Computed values

We ran PBEsol on Sc3C2 (R-3m) (at 10 GPa) and found that its DOS within ~0.2 eV of EF is 0.494 states/eV per atom.
When WTiS₄ (No. 8) is calculated with r2SCAN+D3(BJ), the DOS within ~0.2 eV of EF is 0.458 states/eV per atom.